DFT results

* Hf0.5Zr0.5O2 (polar orthorhombic Pca2₁) doped with Ca on 3.12% of the cation sublattice and charge-balanced by vacancies on 1.56% of O sites, (001) layer biaxially strained by +2%, one Zr16Hf15CaO63 quasirandom cell, no configurational averaging: r2SCAN+rVV10 average Bader charge of Ca 1.59 e, average Bader charge of Hf 2.73 e, average Bader charge of Zr 2.69 e, average Bader charge of O -1.36 e
* polar orthorhombic (Pca21) ZrO2 with Ca on 3.12% of the cation sites and compensating vacancies on 1.56% of the O sites, clamped to the polar phase's (111) plane at +3% biaxial strain, in its own lowest orientation, one quasi-random Zr31CaO63 cell: r2SCAN+rVV10 average Bader charge of Ca 1.59 e, average Bader charge of Zr 2.69 e, average Bader charge of O -1.35 e
* tetragonal (P42/nmc) HfO2:Ca with Ca at a cation-site fraction of 6.25% and compensating V_O at an O-site fraction of 3.12%, 0% biaxial strain relative to the polar phase's (001) plane, lowest-energy orientation for this phase, one Hf30Ca2O62 SQS cell: r2SCAN+rVV10 (remark: the tetragonal cell is distorted, and is tetragonal only on average) average Bader charge of Ca 1.60 e, average Bader charge of Hf 2.73 e, average Bader charge of O -1.37 e
* t-ZrO2 (space group P42/nmc) with 3.12% Ca on cation sites, 1.56% compensating V_O and 1.56% uncompensated V_O, each per O site, cell and ions relaxed to zero stress, single Zr31CaO62 SQS cell: r2SCAN+rVV10 average Bader charge of Ca 1.58 e, average Bader charge of Zr 2.66 e, average Bader charge of O -1.35 e
* tetragonal (P42/nmc) HfO2 with Ca on 3.12% of the cation sites and compensating vacancies on 1.56% of the O sites, clamped to the polar phase's (001) plane at -1% biaxial strain, in its own lowest orientation, one quasi-random Hf31CaO63 cell: r2SCAN+rVV10 average Bader charge of Ca 1.58 e, average Bader charge of Hf 2.73 e, average Bader charge of O -1.37 e
* Hf0.5Zr0.5O2 + 6.25 at.% Ca (cation basis), orthorhombic Pbca, antipolar, with 3.12% of O sites empty to balance the dopant charge, cell and ions relaxed to zero stress, single Hf15Zr15Ca2O62 SQS cell: r2SCAN+rVV10 average Bader charge of Ca 1.59 e, average Bader charge of Hf 2.72 e, average Bader charge of Zr 2.68 e, average Bader charge of O -1.36 e
* Ca/Mo co-doped tetragonal HfO2 (P42/nmc) with 6.25% Ca and 6.25% Mo on the cation sites, cell and ions relaxed to zero stress, single Hf28Ca2Mo2O64 SQS cell: r2SCAN+rVV10 (remark: the tetragonal cell is distorted, and is tetragonal only on average) average Bader charge of Ca 1.59 e, average Bader charge of Hf 2.74 e, average Bader charge of Mo 2.82 e, average Bader charge of O -1.33 e
* calcium-doped Hf0.5Zr0.5O2, monoclinic P21/c polymorph, 6.25% cation-site substitution, 3.12% of O sites vacant as compensation, 0% biaxial strain relative to the polar phase's (001) plane, lowest-energy orientation for this phase, one Hf15Zr15Ca2O62 SQS cell: r2SCAN+rVV10 average Bader charge of Ca 1.58 e, average Bader charge of Hf 2.71 e, average Bader charge of Zr 2.67 e, average Bader charge of O -1.35 e